With HSE, we obtain for barium ruthenium zinc oxide (Ba₂RuZnO₆) (Fm3̄m) (remark: not the ground state) a spin polarisation in the vicinity of the Fermi level of 100 %. Calculations on the Mg-Y-Cu compound MgY₂Cu (P4mm) (on the lattice of MgY2Ag) with HSE yield a spin polarisation in the vicinity of the Fermi level of -0.49 % and a maximum site-projected spin moment of 0.459 μB. With LDA, we obtain for VFeBi (P63/mmc) (remark: doubtful) a spin polarisation in the vicinity of the Fermi level of 13.36 % and a maximum site-projected spin moment of 0.293 μB. With LAK, we obtain for the W-Cu compound WCu₅ (R32) a spin polarisation in the vicinity of the Fermi level of 27.50 % and a maximum site-projected spin moment of 1.215 μB.